{"formula": "Sc2Ag2Al", "sg": "Cmmm", "case": "(110) surface, 8.4 Å film", "xc": "DFT (PBEsol)", "work function φ [eV]": 3.28}
{"formula": "RhAuIn4", "sg": "No. 123", "case": "(101) surface plane, d_slab = 11.1 Å", "xc": "hybrid DFT (HSE06)", "work function φ [eV]": 4.00}
{"formula": "Sc4AgIn2Ga", "sg": "R-3m", "case": "(10-10) surface, 4.2 Å film", "xc": "optPBE-vdW", "work function φ [eV]": 3.76}
{"formula": "Mn2Ga5", "sg": "No. 127", "case": "(100) surface plane, d_slab = 8.7 Å", "xc": "BEEF-vdW", "work function φ [eV]": 4.31}
{"formula": "CaNiIn2", "sg": "No. 63", "case": "(001) surface plane, d_slab = 3.8 Å", "xc": "hybrid DFT (HSE06)", "work function φ [eV]": 3.51}
{"formula": "Au3Cu3Ga", "sg": "No. 176", "case": "(0001) surface plane, d_slab = 11.2 Å", "xc": "vdW-DF3-opt1", "work function φ [eV]": 5.26}
{"formula": "NbNi8", "case": "(100) surface slab, thickness ≈ 11 Å, indexed as {110} in the underlying cubic cell", "xc": "DFT (LDA)", "remark": "doubtful", "work function φ [eV]": 4.60}
{"formula": "Y3Ag3Si2Ge", "sg": "No. 189", "case": "(10-10) surface plane, d_slab = 18.1 Å", "xc": "vdW-DF", "work function φ [eV]": 2.49}
{"formula": "Hf2CN", "sg": "No. 129", "case": "(110) surface plane, d_slab = 9.1 Å", "xc": "mBEEF", "remark": "doubtful", "work function φ [eV]": 2.85}
{"formula": "CoPt2O6", "case": "(10-10) surface slab, ca. 13 Å thick, in the ordered crystal's own setting, outermost O sites occupied by Se", "xc": "DFT (PBEsol)", "work function φ [eV]": 5.39}
{"formula": "CoPt2", "sg": "No. 139", "case": "(110) surface plane, d_slab = 3.8 Å", "xc": "GAM", "work function φ [eV]": 5.09}
{"formula": "VCu2", "sg": "No. 139", "case": "(100) surface plane, d_slab = 8.8 Å", "xc": "DFT (r2SCAN)", "work function φ [eV]": 4.31}
{"formula": "Zr8Au", "sg": "I4/mmm", "case": "(100) surface, 9.5 Å film", "xc": "DFT (PBEsol)", "work function φ [eV]": 3.47}
{"formula": "LaPdAuIn", "sg": "No. 160", "case": "(11-20) surface plane, d_slab = 9.4 Å", "xc": "optB86b-vdW", "work function φ [eV]": 3.87}
{"formula": "Ta2Mo", "sg": "No. 164", "case": "(11-20) surface plane, d_slab = 9.1 Å", "xc": "DFT (r2SCAN)", "work function φ [eV]": 4.70}
{"formula": "LiReO3", "sg": "No. 161", "case": "(11-20) surface plane, d_slab = 10.1 Å", "xc": "hybrid DFT (HSE06)", "work function φ [eV]": 4.94}